{"compound": "Mg4NiCu", "space_group": "P4/mcc", "system": "Li substituting for Mg, 12.5% Li", "method": "HSE06", "DOS near E_F (about ±0.4 eV) [states/eV per atom]": 0.289}
{"compound": "V7Rh", "space_group": "I4/mmm, No. 139", "method": "HSE12", "DOS near E_F (about ±0.4 eV) [states/eV per atom]": 0.651}
{"compound": "Zr5Pb3As", "space_group": "P6_3/mcm, No. 193", "method": "HSE06", "DOS near E_F (about ±0.4 eV) [states/eV per atom]": 0.396}
{"compound": "Nb4Se3S5", "space_group": "Cm", "method": "rVV10", "DOS near E_F (about ±0.4 eV) [states/eV per atom]": 0.565, "enthalpy of mixing ΔH_mix from the P-3m1 end members NbSe2 and NbS2 [meV atom⁻¹]": -0.134}
{"compound": "ZrS", "space_group": "P4/nmm", "method": "HISS", "DOS near E_F (about ±0.4 eV) [states/eV per atom]": 0.463}
{"compound": "Hf5AlSn2", "space_group": "C2/c, No. 15", "system": "neutral V(Sn) defect, supercell of 32 atoms", "method": "MS-PBEl", "DOS near E_F (about ±0.4 eV) [states/eV per atom]": 0.877}
{"compound": "U2W", "space_group": "I4/mmm, No. 139", "system": "neutral V(U) defect, supercell of 27 atoms", "method": "SOGGA", "DOS near E_F (about ±0.4 eV) [states/eV per atom]": 2.075}
{"compound": "BaPt4In", "space_group": "F-43m, No. 216", "system": "Sr(Ba) defect, on 1 of 4 sublattice sites", "method": "HSE06", "DOS near E_F (about ±0.4 eV) [states/eV per atom]": 0.279}